Computed values

## TiZn2Ga (P4/mmm), (113) surface
DFT (r2SCAN) results
specific surface energy: 1.77 J m-2

## MgSeO4 (Cmcm), (010) surface
DFT (r2SCAN) results
specific surface energy: 0.72 J m-2

## tetraarsenic trisulfide (As4S3) (R-3m), (0001)-oriented surface
r2SCAN+rVV10 results
remark: perhaps lowered by a distortion
specific surface energy: 0.36 J m-2

## scandium bismuth telluride (Sc2BiTe) (Pbcm), (2 3 0)-oriented surface
r2SCAN+rVV10 results
specific surface energy: 1.00 J m-2

## scandium rhodium aluminum germanide (Sc3RhAl3Ge2) (P-62m), (11-21)-oriented surface
r2SCAN+rVV10 results
specific surface energy: 1.70 J m-2

## barium palladium arsenide (Ba3PdAs2) (Pnma), (2 0 1)-oriented surface
DFT (r2SCAN) results
remark: may be polar
specific surface energy: 0.57 J m-2

## TaBeB (P-6m2), (0001) surface
DFT (r2SCAN) results
specific surface energy: 4.09 J m-2

## Hf5Al3C (P63/mcm), (11-21) surface
DFT (r2SCAN) results
specific surface energy: 2.14 J m-2

## B33 ZrAl (0 4 1) surface
DFT (r2SCAN) results
specific surface energy: 1.95 J m-2

## cesium lutetium cadmium telluride (CsLuCdTe3) (Cmcm), (0 1 0)-oriented surface
DFT (r2SCAN) results
remark: may be polar
specific surface energy: 0.54 J m-2

## ε-iron monosilicide (2 0 1) surface (P2_13), NSP calculation
DFT (r2SCAN) results
specific surface energy: 2.73 J m-2

## CaB4 (P4/mbm), (211) surface
DFT (r2SCAN) results
specific surface energy: 2.01 J m-2

## Zr2InN (P63/mmc), (10-10) surface
r2SCAN+rVV10 results
specific surface energy: 1.72 J m-2

## barium lead titanium oxide (BaPb7Ti12O32) (Cm), (0 0 1)-oriented surface
r2SCAN+rVV10 results
specific surface energy: 0.32 J m-2

## TiNbOs (Cmcm), (150) surface
DFT (r2SCAN) results
specific surface energy: 2.87 J m-2

## InAl2N3 (P63mc), (10-10) surface
DFT (r2SCAN) results
specific surface energy: 1.60 J m-2

## lanthanum zinc arsenide (LaZn3As3) (Pnma), (1 0 0)-oriented surface
r2SCAN+rVV10 results
specific surface energy: 0.64 J m-2

## Ag2ZnSiTe4 (1 1 0) surface (I-4)
r2SCAN+rVV10 results
specific surface energy: 0.56 J m-2

## BaPd3Au2 intermetallic (Cmmm), (2 0 1)-oriented surface
DFT (r2SCAN) results
specific surface energy: 1.10 J m-2

## Mn2ZnGa (P4/mmm), (100) surface
DFT (r2SCAN) results
specific surface energy: 1.48 J m-2

## Nb7Ni6 μ phase (10-14) surface
DFT (r2SCAN) results
specific surface energy: 2.62 J m-2

## Ba7ZnW8O32 (P1), (010) surface
DFT (r2SCAN) results
specific surface energy: 0.33 J m-2

## Sr16MoSi7O32 (1 0 1) surface (P1)
DFT-PBEsol results
specific surface energy: 0.82 J m-2

## NiCuAl intermetallic (P3m1), (10-10)-oriented surface, NSP calculation
DFT (r2SCAN) results
specific surface energy: 2.01 J m-2

## In2O(PO4) (P-1), (1 0 1)-oriented surface
DFT (r2SCAN) results
specific surface energy: 0.80 J m-2

## barium thiocyanate (Ba(SCN)2) (C2/c), (0 0 1)-oriented surface
DFT (r2SCAN) results
specific surface energy: 0.20 J m-2

## BaAl2Te2Se2 (0 1 1) surface (Cccm)
r2SCAN+rVV10 results
specific surface energy: 0.32 J m-2

## calcium gallium oxide (Ca3Ga4O9) (Cmm2), (1 3 1)-oriented surface
DFT (r2SCAN) results
remark: may be polar
specific surface energy: 1.20 J m-2

## Ba2MgAl7 (C222), (011) surface
r2SCAN+rVV10 results
specific surface energy: 0.98 J m-2

## Hf5NiPb3 (P63/mcm), (11-20) surface, no spin
r2SCAN+rVV10 results
specific surface energy: 1.58 J m-2

## manganese niobium selenide (MnNbSe5) (P2_1/m), (1 0 0)-oriented surface
r2SCAN+rVV10 results
specific surface energy: 0.21 J m-2

## double perovskite Sr2InTaO6 (0 1 0) surface
DFT (r2SCAN) results
specific surface energy: 1.36 J m-2